First-principles data

With ωB97M-V/SMD//B3LYP-D4, we obtain for hydrolysis of the Si–N bond in the silicon nitride cluster model Si(NH₂)₂(OH)-NHSiH₃ by water in aqueous solution (no additional explicit waters, 1 M etchant, associative pathway) (remark: this method missed its lab check; probably overstates the barrier, as another protonated group would leave first; ωB97M-V's Si-N barriers are far below those from measured etch rates) a free energy of activation ΔG_act (25 °C, max. rise from reactants or any prior minimum) of 100.9 kJ mol⁻¹ and a log10(k_Eyring/s⁻¹) per bond at 25 °C in pure water of -4.9.
Calculations on HNMe2 adsorbed on fluorinated hexagonal La2O3(0001), with 15.0 F per nm² (coverage 0.83 per nm², intact) with r²SCAN+rVV10 (remark: one of several forms of this termination; the surface is metastable, as it has a lower form) yield a distortion energy of the surface on adsorption of 0.09 eV, an adsorbate preparation energy of 0.01 eV, an adsorbate-slab interaction energy, excluding deformation energies of -1.25 eV and an E_ads,nl (nonlocal dispersion part of the adsorption energy) of -0.23 eV.
With r²SCAN+rVV10, we obtain for the reaction N-Ti(NH2)2(NMe2)* + NH3 → N-Ti(NH2)3* + HNMe2 (co-reactant's ligand exchange; following N-H* + Ti(NMe2)4 → N-Ti(NMe2)3* + HNMe2 and then N-Ti(NMe2)3* + NH3 → N-Ti(NH2)(NMe2)2* + HNMe2 and then N-Ti(NH2)(NMe2)2* + NH3 → N-Ti(NH2)2(NMe2)* + HNMe2; the grafted Ti is bonded to one NH of the surface) on β-Si3N4(0001) with 6.0 NH2 and 6.0 NH per nm² (1.50 nm² cell) a highest occupied level of the slab relative to the vacuum level before the reaction of -4.43 eV, a lowest unoccupied orbital energy of the unreacted slab on the vacuum scale of -1.28 eV and a change in the supercell dipole moment along the outward surface normal from the pre-reaction surface to the TS of -0.06 e Å.
Calculations on the etch step SF4(g) → F (on 3 Mo) + SF3 (near the surface, with no covalent bond to it) (SF4 breaking its S-F bond) on monolayer MoS2, with one top S in 16 missing (1.40 nm² cell) with HSE06-D3(BJ)//r²SCAN+rVV10 (remark: not checked against measurements; the path was followed in a higher electronic state) yield an activation energy from the adsorbed state of 0.80 eV, a barrier height relative to the separated reactants of 0.42 eV and an overall E_a (max. rise from any state to a later state) of 0.80 eV.
Calculations on an O atom (of a hydroxyl; neighbours Zn at 1.96 Å (which has 4 O), In at 2.03 Å (4 O); H at 0.993 Å; 0.99 Å from the defect) at interstitial H (charge +1; as a hydroxyl; nearest metals Zn at 2.5 Å, Ga at 2.7 Å, In at 2.8 Å, Zn at 3.0 Å and Zn at 3.1 Å) in amorphous InGaZnO_x (In/Ga/Zn molar ratio 1/3/6) (1 eV broadening, energies calibrated against the measured ZnO peak) with r²SCAN with a full core hole (remark: such values missed their lab check; a learned potential made the glass) yield an O K-edge absorption onset at a cross section of 0.25 Mb of 533.03 eV, an E_centroid (O K-edge XAS, 528–548 eV) of 539.74 eV, a location of the 1st of 2 maxima in the O K-edge absorption cross-section of 538.8 eV and an energy position of oxygen K-edge XANES peak 2 of 2 of 544.6 eV.
With r²SCAN+rVV10//rev-vdW-DF2, we obtain for the elementary step cyclo[CCCHCHCHCH]* ⟶ CCHCHCHCHC* on the Si-terminated (110) facet of Mo₅Si₃ (remark: not checked against measurements) a ΔE of reaction with adsorbates at infinite separation of 0.55 eV.
Calculations on scission of SiH₃N(CH₃)₂* into N(CH₃)₂* and SiH₃* on Si-terminated TiSi₂ (111) in the C54 structure, precovered with 5.9 I atoms per nm² (A = 1.36 nm²) with harmonic transition-state theory on r²SCAN+rVV10//rev-vdW-DF2 (remark: the same calculation in rev-vdW-DF2 missed its lab check on clean surfaces' barriers; an adsorbed state may be short-lived; the layer has a lower arrangement that the search missed; the surface itself rearranges; may be too fast, as any rise to the separated fragments isn't counted) yield a 200 °C forward rate constant, log10(k/s⁻¹) of 3.5, a 300 °C forward rate constant, log10(k/s⁻¹) of 4.6 and a 400 °C forward rate constant, log10(k/s⁻¹) of 5.3.
Calculations on the ligand redistribution NbCl₅(g) + In(CH₃)₃(g) → Nb(CH₃)Cl₄(g) + In(CH₃)₂Cl(g) with CCSD(T)//ωB97X-D3(BJ) (remark: not checked against measurements) yield an enthalpy change from reactants to products at 298 K of -42.4 kJ mol⁻¹.
With DD-PBE0 on HSE06 geometries, we obtain for Sb on N's site in wurtzite AlN [P63mc] (charge +3, spin 3/2, about C3v symmetry, nucleus: Al with 4 N at 1.84 to 1.96 Å and 1 Al at 2.55 Å, 4.62 Å from the atom with the most spin, mean of 3 alike) (remark: the ground state is unsure) a ²⁷Al C_Q of -10.4 MHz and a Voronoi spin population of the atom of 0.012 electrons.
Calculations on the reaction Ni(CH2CHCH2)(Cp)* → Ni(CH2CCH2)(Cp)* + H* on Ni-terminated δ-Ni2Si(100) (axes b < a < c) precovered with 2.9 N(CH3)2 per nm² (A = 1.05 nm²) with r²SCAN+rVV10//rev-vdW-DF2 (remark: the same calculation in rev-vdW-DF2 missed its lab check on clean surfaces' barriers; the layer rearranges into a higher form than its reference, and a lower one may exist; an adsorbate's ring lies on the surface, and has nearly left its metal) yield an activation barrier relative to the adsorbed reactant of 1.04 eV.
Calculations on a complex of strontium incorporated on the zirconium sublattice and tantalum incorporated on the zirconium sublattice in m-ZrO₂ (minimum-energy configuration at every charge state) with HSE06 (remark: not checked against measurements) yield a lowest principal elastic dipole moment at charge -1 and E_F = E_v (positive sign: defect expands the lattice) of 6.1 eV, a median eigenvalue of P_ij for q = -1 and E_F = E_v (positive = lattice expansion) of 11.5 eV and a maximum eigenvalue of the elastic dipole tensor P_ij for q = -1 and E_F = E_VBM (positive = expansive) of 17.1 eV.
Calculations on a Ga atom (bonded to 4 O; 3.30 Å from the defect) at interstitial H (charge +1; as a hydroxyl; nearest metals Zn at 2.5 Å, Zn at 2.6 Å, In at 2.8 Å, In at 2.8 Å and In at 3.2 Å) in amorphous InGaZnO_x (In/Ga/Zn molar ratio 2/1/2) with r2SCAN (remark: not checked against measurements; a learned potential made the glass; includes a lasting rearrangement of the glass; without the cell's charged background, about 0.2 eV higher per unit of positive charge; with the core hole its sign may differ) yield an initial-state chemical shift of the Ga 1s binding energy from its mean in the defect-free film of 0.05 eV and an initial-state Ga 1s core-level shift (CLS) from the same atom's binding energy in the pristine structure of -0.08 eV.
With r²SCAN on r²SCAN+rVV10 geometries, we obtain for a C atom (in C6H18N3Ti; bonded to 3 H and N; one of 6 alike) of the adsorbed product of the step Ti(NMe2)4 → Ti(NMe2)3* + NMe2* on bare Pt(111) (coverage 0.94 per nm²) (remark: the program warned about the relaxation's electronic state; the product may have lower forms) a Bader charge on C in the ground state of 0.29 e, a final-state Bader charge of C, including the core-hole charge of -0.79 e, a gain in QTAIM electron population of the adsorbate due to the core hole (exaggerates the charge transfer) of 0.61 and an initial-state ΔBE(C 1s) range across like atoms (max − min) of 0.56 eV.
Calculations on substitutional Ru on the Si site at the coherent C54 TiSi₂(001)/O-terminated α-quartz SiO₂(0001) interface (0.59 nm² per solute atom, 1:1 coincidence of surface unit cells, 0.1° in-plane rotation, strain in SiO₂ of -2.9% and -3.4%, a-axis shortest and c-axis longest) with RPBE (remark: not checked against measurements; an idealized interface, with no sites tried inside the SiO2) yield an E_seg at the most stable segregation site, relative to a substitutional site in bulk TiSi₂ (negative if bound) of -1.76 eV.
With rev-vdW-DF2, we obtain for the dissociation of adsorbed Al(C₂H₅)₃ into adsorbed Al(C₂H₅)₂ and C₂H₅ on Al-terminated Al₃Ti(110) with 10.0 preadsorbed Cl atoms per nm² (A = 1.4 nm²) (remark: this method missed its lab check on clean surfaces' barriers; the layer has a lower arrangement that the search missed; the surface itself rearranges; may include a further rebuilding of the surface; no saddle was found on the path) a highest energy on the proposed pathway, relative to the vapour-phase reactant of -0.11 eV.
Calculations on an In atom (with a share of the trapped electrons; neighbours O at 2.17, 2.19, 2.25, 2.43 and 2.57 Å; nearest metal Zn at 2.69 Å; 1.89 Å from the defect) at an O vacancy (charge 0; the missing O was bonded to 2 In and 2 Zn; nearest metals Zn at 1.6 Å, In at 1.9 Å, In at 2.4 Å, Zn at 2.6 Å and Ga at 3.3 Å) in amorphous InGaZnO_x (In/Ga/Zn molar ratio 1/1/2) with r2SCAN (remark: not checked against measurements; a learned potential made the glass; with the core hole its sign may differ) yield an initial-state chemical shift of the In 1s binding energy from its mean in the defect-free film of 0.47 eV and an initial-state In 1s core-level shift (CLS) from the same atom's binding energy in the pristine structure of 0.30 eV.
With r²SCAN on r²SCAN+rVV10 geometries, we obtain for a surface Zn atom (bonded to O and 2 F, and to F of the adsorbate; 1.2 Å below the adsorbate-free surface's top heavy atom) beside intact adsorbed MoF6 on fluorinated wurtzite-phase ZnO(101̄0) carrying 11.9 F/nm² (adsorbed at an areal density of 0.75/nm²) (remark: the surface is metastable, as it has a lower form; partly dissociated, with a bond stretched by over 18%; at best metastable, as a reacted form is lower; a bond of the surface opens) a Bader charge on Zn in the ground state of 1.46 e and a final-state Bader charge of Zn, including the core-hole charge of 2.08 e.
With r²SCAN+rVV10//rev-vdW-DF2, we obtain for CH₃CH₂CH₂CH* → CH₃CH₂CH₂C* + H* on Al/Cu-terminated η2-CuAl(001) (axes b < c < a) (remark: not checked against measurements) a ΔE of reaction with adsorbates at infinite separation of 0.43 eV.
With r²SCAN+rVV10, we obtain for initially bare rutile SnO2(110), after adsorbing 14.0 H per nm² (1.29 nm² cell) (remark: a rebuilt layer, which a real surface needn't reach; electrons probably enter the slab's conduction band, so it's sensitive to the cell and method; from a provisional projection; sensitive to the slab's thickness) an average ICOHP of the intact O–Sn back bonds before surface modification (lifted surface O bonded to 2 added H) of -6.07 eV and an avg. intact O-Sn back-bond ICOHP (after modification, lifted surface O bonded to 2 added H) of -2.99 eV.
Calculations on the reaction Si2H6* → 2 SiH3* on Si-terminated NiSi2(111) precovered with 5.2 CH2CHCH2 per nm² (1.15 nm² cell) with r²SCAN+rVV10//rev-vdW-DF2 (remark: the same calculation in rev-vdW-DF2 missed its lab check on clean surfaces' barriers; the surface itself rearranges; the layer has a lower arrangement that the search missed; counts from the reactant's rearranged layer; the search may have missed a lower arrangement of the layer; no saddle, and the path may rise further) yield a maximum energy along the proposed path relative to the separately adsorbed products of 3.38 eV.
With r2SCAN, we obtain for a complex of beryllium incorporated on the boron sublattice and beryllium incorporated on the boron sublattice in cubic BN (minimum-energy configuration at every charge state) (remark: the pair may not be bound; not checked against measurements) a (2−/1−) level relative to the valence band maximum of 0.98 eV, a d(E_T − E_V)/dp, -1/-2 level of 3 meV/GPa and a pressure derivative of the (-1/-2) level depth below the conduction-band minimum of 1 meV/GPa.
With r²SCAN+rVV10, we obtain for a free-standing (001) slab of polar orthorhombic (Pca21) Hf₀.₅Zr₀.₅O₂ with 6 cation layers (polar axis c, Hf and Zr in alternate planes, 1×2 cell, with 2 × (OH⁻ added on the positive face and H⁺ added on the negative face), doped with 1 Ta for Hf and 1 N for O per 53 Å² cell, dopants in the outermost cation layer at the polarization's positive face) (remark: not checked against measurements; includes a lasting rearrangement of the host) a ⟨ECoN⟩ of Ta of 5.2, a mean Ta–ligand bond length of 1.956 angstrom, a ⟨q_Bader⟩ of Ta of 2.89 e, a mean number of cations bound to NH2 of 2, a mean bond length of NH2 of 2.27 Å and a mean Bader charge of NH2 of -0.61 e.
Calculations on the gas-phase ligand exchange Rh(EtCp)(CO)2 + AlCl3 → RhCl(CO)2 + Al(EtCp)Cl2 with ωB97X-D3(BJ) yield a r_Rh–Cl (new bond in product 1) of 2.24 angstrom, a Mayer bond order (MBO) of the newly formed Rh–Cl bond in the first product of 0.84, a Hirshfeld atomic charge of rhodium in product 1 of 0.27 e, a new Al–C bond length in the second product of 2.18 angstrom, a Mayer bond order of the new Al-C bond in the second product of 2.16 and a q(Al) (Hirshfeld, second product) of 0.45 e.
Calculations on the aqueous cleavage of the Si-O bond of Si(CH3)2(OH)-OH (a cluster model of a low-k organosilicate) by OH⁻ (3 additional explicit water molecules, 1 M etchant, associative mechanism) with ωB97M-V/SMD//B3LYP-D4 (remark: this method missed its lab check) yield a Gibbs energy change ΔG for forming the prereaction complex from the separated reactants at 25 °C of 2.1 kJ mol⁻¹, a first transition-state free energy referenced to the reactants at infinite separation (silicon–oxygen bond formation, 25 °C) of 61.4 kJ mol⁻¹, a ΔG(separated reactants → intermediate adduct) at 25 °C of 55.0 kJ mol⁻¹, a free energy of the second transition state (Si–O bond breaking) relative to the isolated reactants at 25 °C of 61.7 kJ mol⁻¹ and a ΔG of the product complex vs. separated reactants (25 °C) of -0.1 kJ mol⁻¹.
Calculations on O3 adsorbed on hydroxylated tetragonal SrTiO3(001), SrO-ended, with 3.3 OH that bridge two Sr and 3.3 lattice OH per nm² (coverage 0.83 per nm², intact) with HSE06-D3//r²SCAN+rVV10 (remark: not checked against measurements; the gap nearly closes, so it's sensitive to the cell and method; the real surface's reconstruction is left out; the surface is metastable, as it has a lower form; at best metastable, as a reacted form is lower in r2SCAN+rVV10) yield a ΔE_ads (negative means binding) of -0.52 eV.
With r²SCAN+rVV10, we obtain for the band of the O-H stretch of hydrogen-bonded OH bonded to Si (the lower in wavenumber of 2 such; one mode per cell) at the reacting site after the step Si-O-H* + HfCl4 → Si-O-HfCl3* + HCl (earlier: SiCl4 binds at O-H and loses Cl as HCl, then H2O replaces the grafted group's Cl with OH, releasing HCl (three times)) on (101) surface of α-cristobalite SiO₂ with 4.9 Q³ silanols/nm² (simulation cell of 1.6 nm²) (remark: not checked against measurements; the product may have lower forms) an out-of-plane IR intensity per cell of 28 km/mol.
With binary-encounter-Bethe (BEB) theory on G0W0 levels//ωB97X-D3(BJ), we obtain for gaseous Ta(NEt)I3 (name: (ethylimido)triiodotantalum) (remark: not checked against measurements) a total electron-impact ionization cross section Q_ion(70 eV) of 28.9 Å², a total electron-impact ionization cross section Q_ion(100 eV) of 27.0 Å², a total electron-impact ionization cross section Q_ion(200 eV) of 20.2 Å², a total electron-impact ionization cross section Q_ion(500 eV) of 11.3 Å² and a total electron-impact ionization cross section Q_ion(1000 eV) of 6.76 Å².
Calculations on a surface O atom (bonded to 3 Mg, and to Ti of the adsorbate; 0.1 Å above the adsorbate-free surface's top heavy atom) beside the adsorbed product of the step O-H* + TiCl4 → O-TiCl3* + HCl on hydroxylated MgO(111) (13.1 bridging OH/nm²) (adsorbed at an areal density of 1.09/nm²) with PBEsol ΔSCF on r²SCAN+rVV10 geometries (remark: its lab check passed, but had no case like this; the product may have lower forms) yield an O 1s core ionization energy (relative to the vacuum level of the surface with no adsorbate, calibrated using one experimental peak) of 533.00 eV and an oxygen 1s core-electron binding energy shift (ΔCEBE) from the same level in the substrate of 0.64 eV.
With LAK on r²SCAN geometries, we obtain for an O atom (bonded to 3 Ga; 2.64 Å from the defect) at interstitial H (charge +1; as a hydroxyl; nearest metals Ga at 2.3 Å, Ga at 2.3 Å, Ga at 2.5 Å, Ga at 2.5 Å and Ga at 3.1 Å) in a-Ga₂O₃ (remark: such values missed their lab check; a learned potential made the glass) a ¹⁷O C_Q of 5.51 MHz.
With HISS, we obtain for a complex of arsenic incorporated on the silicon sublattice and the hydrogen interstitial in 4H-SiC (k-type Si site, M = 0 μB (q = +2), M = 1 μB (q = +1), metastable structure at q = +2) (remark: one charge is never the lowest (negative U); the pair isn't bound at some charges; such values missed their lab check) a vertical photoionization energy for electron emission from charge state +1 of 3.22 eV and an E_em for hole capture at q = +1 (vertical, if radiative) of 0.46 eV.
Calculations on Zn2 adsorbed on single-layer 1T-SnS₂ (most stable 3D or vertical isomer) with r²SCAN+rVV10 yield a shortest Zn-Zn distance in the cluster of 2.63 angstrom, a d_min(S_surf) of 2.33 angstrom, a cluster net charge from Bader analysis of 0.90 e, a cluster-projected net spin moment, Hirshfeld scheme of 0.0 μB and an adhesion energy from a single-point free-cluster reference at the supported geometry (positive if bound) of 1.53 eV.
With HSE06, we obtain for a complex of calcium incorporated on the aluminum sublattice and silicon incorporated on the aluminum sublattice in alpha-Al₂O₃ [R3̄c, no. 167] (charge +2, spin 1, about C1 symmetry, nucleus: Si with 6 O at 1.80 to 1.84 Å, part of the defect, 5.28 Å from the atom with the most spin) (remark: the isotropic part lacks core polarization) a smallest-magnitude principal value of the ²⁹Si hyperfine tensor of 0.05 MHz, a middle principal silicon-29 HFC value by magnitude of 0.24 MHz and a ²⁹Si A-tensor eigenvalue of greatest magnitude of 0.37 MHz.